Computed values

F solute at the Σ13 (431)/[-111] symmetrical tilt grain boundary of fcc Cu (solute at the Cu site with the most free volume, 1 atom per 0.98 nm²) was studied in r2SCAN meta-GGA (remark: this method missed its lab check), where its energy change on moving the solute from a substitutional site in bulk Cu to the segregation site equals -0.64 eV.